First-principles data

Calculations on ordered Ba$_{1.5}$Sr$_{0.5}$NiO$_4$ (Amm2) with GGA-PBEsol yield a cell volume per atom of 13.7 Å^3/atom. With GGA-PBEsol, we obtain for ordered Ba$_{0.5}$Sr$_{2.5}$Mg$_2$ (P4/mmm) a N(E) within ~0.4 eV of E$_F$ of 1.052 states/eV per atom. With GGA-PBEsol, we obtain for the (110) surface plane of CrRh (P4/mmm) (slab thickness = 11.1 Å) (remark: doubtful) a work function Φ of 4.73 eV. With r²SCAN, we obtain for cobalt monosilicide (C2/m) a cell volume per atom of 11.5 Å^3/atom. With OFR2, we obtain for V$_\text{Se}$ (q = 0) (next to 3 Ag, 2 As and 1 Sn) in Ag$_2$AsSe$_4$Sn (P1) (calculated in a cell of 32 atoms) a N(E) within ~0.4 eV of E$_F$ of 0.284 states/eV per atom. Calculations on LiO$_6$Si$_2$V clinopyroxene (C2/c) with HSE yield a largest on-site spin moment of 1.644 Bohr magnetons. With GGA-PBEsol, we obtain for Al$_5$CoNi$_2$Ru$_2$ (P4/mmm) a N(E) within ~0.4 eV of E$_F$ of 0.495 states/eV per atom, a near-E$_F$ spin polarization of 3.43 % and a largest on-site spin moment of 0.450 Bohr magnetons. Calculations on the (110) surface plane of scandium monotelluride (P4/nmm) (slab thickness = 14.1 Å) with r²SCAN yield a work function Φ of 3.47 eV.